compound, space group, case, functional, remark, result
LaPdP, P63/mmc, -, hybrid DFT (HSE06), doubtful, average DOS within approximately ±0.4 eV of the Fermi level 0.215 states/eV per atom
YPt5Pd2, Pbam, "Zn on the Pd site (Zn_{Pd}), 1 in 8", r²SCAN-L, -, average DOS within approximately ±0.4 eV of the Fermi level 0.914 states/eV per atom
tungsten digermanide (WGe2), I4/mmm, "Mg on the Ge site (Mg_{Ge}), 1 in 18", DFT (PBEsol), -, average DOS within approximately ±0.4 eV of the Fermi level 0.302 states/eV per atom
Ru7Ge2Si5, P4/mmm, "Al on the Si site (Al_{Si}) (site 2 of 3), 20% Al", hybrid DFT (HSE06), -, average DOS within approximately ±0.4 eV of the Fermi level 0.158 states/eV per atom
Mo4WAl, C2/m, -, DFT (r2SCAN), -, average DOS within approximately ±0.4 eV of the Fermi level 0.543 states/eV per atom; G_Hill 116.6 GPa; polycrystalline Young's modulus (Hill) 301.5 GPa; alloy formation enthalpy from the C2/m parent compounds Mo5Al and W5Al -22.44 meV per atom; ν (Hill average) 0.293; longitudinal sound speed in the polycrystalline material 6.124 km s⁻¹
Zr5AlSn3, P63/mcm, "B substituting for Al, 1 in 4", AM05, -, average DOS within approximately ±0.4 eV of the Fermi level 0.670 states/eV per atom
YZrZn, Cmcm, -, DFT (PBEsol), -, average DOS within approximately ±0.4 eV of the Fermi level 0.827 states/eV per atom
Cu2FeGe3, Cmmm, -, DFT (r2SCAN), -, average DOS within approximately ±0.4 eV of the Fermi level 0.475 states/eV per atom; spin polarization around the Fermi energy -15.01 %; maximum spin magnetic moment on a single atom 1.968 μB
V3MnIr4, Cmmm, "Ag on the Ir site (Ag_{Ir}) (site 2 of 2), 1 in 16", r²SCAN+rVV10, doubtful, average DOS within approximately ±0.4 eV of the Fermi level 0.798 states/eV per atom; spin polarization around the Fermi energy -12.18 %; total spin magnetic moment of the cell 8.009 μB; maximum spin magnetic moment on a single atom 3.451 μB
Ti6InGaO2, Amm2, -, SG4, -, average DOS within approximately ±0.4 eV of the Fermi level 0.688 states/eV per atom
Hf3Zr9Mo3C14F, Cm, -, DFT (PBEsol), -, average DOS within approximately ±0.4 eV of the Fermi level 0.273 states/eV per atom
Ti3TaCu2, P4/mmm, -, DFT (PBEsol), -, average DOS within approximately ±0.4 eV of the Fermi level 1.184 states/eV per atom; elastic stiffness c11 184.4 GPa; elastic stiffness c12 102.3 GPa; elastic stiffness c13 139.9 GPa; elastic stiffness c33 192.8 GPa; elastic stiffness c44 58.29 GPa
RuRhPtAl3, Amm2, "neutral Rh-on-Pt antisite defect (Rh_{Pt}), 24-atom cell", DFT (r2SCAN), -, average DOS within approximately ±0.4 eV of the Fermi level 0.199 states/eV per atom
BaPdSnSi2, I4mm, "Au on the Pd site (Au_{Pd}), 1 in 5", DFT (PBEsol), -, average DOS within approximately ±0.4 eV of the Fermi level 0.328 states/eV per atom
Mo4InGeC2, P-6m2, "Cl substituting for C, 1 in 8", hybrid DFT (HSE06), -, average DOS within approximately ±0.4 eV of the Fermi level 0.394 states/eV per atom
ordered Sn0.5Ge0.5Te, Cmcm, -, HISS, -, average DOS within approximately ±0.4 eV of the Fermi level 0.151 states/eV per atom
La3Al4Si6, P-3m1, -, hybrid DFT (HSE06), -, average DOS within approximately ±0.4 eV of the Fermi level 0.285 states/eV per atom
Au5Ag, P4/mmm, "neutral Ag vacancy (V_{Ag}), 24-atom cell", DFT (PBEsol), -, average DOS within approximately ±0.4 eV of the Fermi level 0.305 states/eV per atom
SrAgCuGe2, I-4m2, "Al on the Ge site (Al_{Ge}), 25% Al", OFR2, -, average DOS within approximately ±0.4 eV of the Fermi level 0.347 states/eV per atom
TiNb2Ge, Cmcm, -, BEEF-vdW, -, average DOS within approximately ±0.4 eV of the Fermi level 0.842 states/eV per atom
TaPtCuZn, F-43m, "Ni on the Pt site (Ni_{Pt}), 1 in 8", DFT (r2SCAN), -, average DOS within approximately ±0.4 eV of the Fermi level 0.374 states/eV per atom
rock-salt TiC, Fm-3m, "Nb substituting for Ti, 1 in 27", HSEsol, -, average DOS within approximately ±0.4 eV of the Fermi level 0.106 states/eV per atom
Ir4NiCuGa2, P4/mmm, "Fe on the Ni site (Fe_{Ni}), 1 in 4", DFT (r2SCAN), -, average DOS within approximately ±0.4 eV of the Fermi level 0.596 states/eV per atom; spin polarization around the Fermi energy -15.89 %; total spin magnetic moment of the cell 11.04 μB; maximum spin magnetic moment on a single atom 3.438 μB
HfIrGa5, P4/mmm, "Ge on the Ga site (Ge_{Ga}) (12-fold site), 5% Ge", DFT (r2SCAN), -, average DOS within approximately ±0.4 eV of the Fermi level 0.338 states/eV per atom
MnP-type PdSi, Pnma, -, r²SCAN+rVV10, -, average DOS within approximately ±0.4 eV of the Fermi level 0.262 states/eV per atom
Mg4Pt5Al, P4/mmm, "neutral Pt-on-Mg antisite defect (Pt_{Mg}) (site 1 of 2), 40-atom cell", DFT (PBEsol), -, average DOS within approximately ±0.4 eV of the Fermi level 0.300 states/eV per atom
UPS, P4/nmm, "Br on the S site (Br_{S}), 12.5% Br", DFT (PBEsol), -, average DOS within approximately ±0.4 eV of the Fermi level 1.691 states/eV per atom; spin polarization around the Fermi energy 62.44 %; total spin magnetic moment of the cell 16.31 μB; maximum spin magnetic moment on a single atom 1.801 μB
TaWSe3Te, Imm2, "neutral Te-on-Se antisite (site 2 of 3), 24-atom cell", SOGGA11, -, average DOS within approximately ±0.4 eV of the Fermi level 0.460 states/eV per atom
ScZrZn2, P4/mmm, -, HISS, -, average DOS within approximately ±0.4 eV of the Fermi level 0.513 states/eV per atom
Zr3Zn3N, Fd-3m, "Ta on the Zr site (Ta_{Zr}), 1 in 12", DFT (PBEsol), -, average DOS within approximately ±0.4 eV of the Fermi level 0.640 states/eV per atom
InAl5N5As, P3m1, "Si on the N site (Si_{N}) (site 1 of 5), 1 in 15", DFT (r2SCAN), -, average DOS within approximately ±0.4 eV of the Fermi level 0.062 states/eV per atom
Zr2PtNi2, P4/mbm, "Pd on the Pt site (Pd_{Pt}), 1 in 6", hybrid DFT (HSE06), -, average DOS within approximately ±0.4 eV of the Fermi level 0.469 states/eV per atom